{"formula": "atomic H adsorbed on Ru(10-15) precovered with 1.8 dmpd per nm²", "case": "1.69 nm² cell, dmpd: 2,4-dimethylpentadienyl", "xc": "RPBE//rev-vdW-DF2", "remark": "the same calculation in rev-vdW-DF2 missed its lab check on clean surfaces; the clean surface's cell may differ in width", "change in adsorption energy relative to the clean surface (positive = weaker binding) [eV]": -0.05}
{"formula": "HCOOH* on Ir(111) at an EtCp precoverage of 1.9 nm⁻²", "case": "lateral cell area: 1.61 nm²", "xc": "optB88-vdW//rev-vdW-DF2", "remark": "the same calculation in rev-vdW-DF2 missed its lab check on clean surfaces; the clean surface's cell may differ in width; it binds differently on the clean surface", "change in adsorption energy relative to the clean surface (positive = weaker binding) [eV]": 0.05}